DFT results

According to AM05, LiCd2GaSe3S (P1) (remark: doubtful: it includes the strain energy of another functional's geometry) has an energy relative to the Cm order with 67% unlike pairs of 22.14 meV/atom.
At the r²SCAN level, Ir4Rh5Ni (P4/mmm) (-0.5% uniaxial strain along [001]) shows a density of states within about 0.2 eV of the Fermi level of 1.185 states/eV per atom, an energy relative to the unstrained cell of 0.328 meV/atom and a uniaxial stress, positive in tension of -1.579 GPa.